First-principles data

## Zn16RhLa2 (space group R3m)
r2SCAN meta-GGA results
elastic shear modulus: 45 GPa
tensile modulus: 116 GPa

## VCdCuO4 (space group Cmcm)
r2SCAN+U results
elastic shear modulus: 36 GPa
tensile modulus: 99 GPa

## BaAu2Bi2 (space group P21/m)
r2SCAN meta-GGA results
elastic shear modulus: 18 GPa
tensile modulus: 48 GPa

## ZnCu2SiTe3S (space group P1)
r2SCAN meta-GGA results
elastic shear modulus: 30 GPa
tensile modulus: 77 GPa

## Y5Sb4S (space group R-3m)
r2SCAN meta-GGA results
elastic shear modulus: 43 GPa
tensile modulus: 106 GPa

## Sc3Rh5Si2 (space group P4/mbm)
r2SCAN meta-GGA results
elastic shear modulus: 85 GPa
tensile modulus: 219 GPa

## lithium orthogermanate (Li4GeO4) (space group Cmcm)
r2SCAN meta-GGA results
elastic shear modulus: 54 GPa
tensile modulus: 135 GPa

## ZnBeSi2P4 (space group I-4)
r2SCAN meta-GGA results
elastic shear modulus: 67 GPa
tensile modulus: 164 GPa

## Nb3Sc2Ge3 (space group Amm2)
r2SCAN meta-GGA results
elastic shear modulus: 81 GPa
tensile modulus: 204 GPa

## Fe9Ta2Tm (space group R-3m)
r2SCAN meta-GGA results
elastic shear modulus: 97 GPa
tensile modulus: 245 GPa

## α-manganese arsenide
r2SCAN meta-GGA results
elastic shear modulus: 45 GPa
tensile modulus: 110 GPa

## δ-gallium selenide
r2SCAN+D4 results
elastic shear modulus: 19 GPa
tensile modulus: 47 GPa

## In2Hf6N (space group P-3m1)
r2SCAN meta-GGA results
elastic shear modulus: 59 GPa
tensile modulus: 154 GPa

## BaLaSb (space group I4/mmm)
r2SCAN meta-GGA results
elastic shear modulus: 17 GPa
tensile modulus: 43 GPa

## Ti4CO (space group I41md)
r2SCAN meta-GGA results
elastic shear modulus: 107 GPa
tensile modulus: 272 GPa

## natisite-type TiLi2GeO5
r2SCAN meta-GGA results
elastic shear modulus: 57 GPa
tensile modulus: 144 GPa

## manganese gallium nitride (Mn3GaN) (space group Pm-3m)
r2SCAN meta-GGA results
elastic shear modulus: 68 GPa
tensile modulus: 170 GPa

## BiBaSe3 (space group P212121)
r2SCAN meta-GGA results
elastic shear modulus: 16 GPa
tensile modulus: 41 GPa

## zircon-type tantalum borate
r2SCAN meta-GGA results
elastic shear modulus: 171 GPa
tensile modulus: 432 GPa

## Sr2NI (space group R-3m)
r2SCAN+rVV10 results
elastic shear modulus: 30 GPa
tensile modulus: 74 GPa

## InCuSiS4 (space group I-4)
r2SCAN meta-GGA results
elastic shear modulus: 24 GPa
tensile modulus: 61 GPa

## Cu5V2O10 (space group P-1)
r2SCAN+U results
elastic shear modulus: 41 GPa
tensile modulus: 107 GPa

## SrCuGe (space group P-6m2)
r2SCAN meta-GGA results
elastic shear modulus: 27 GPa
tensile modulus: 71 GPa

## scheelite-type lutetium orthovanadate
r2SCAN meta-GGA results
elastic shear modulus: 67 GPa
tensile modulus: 177 GPa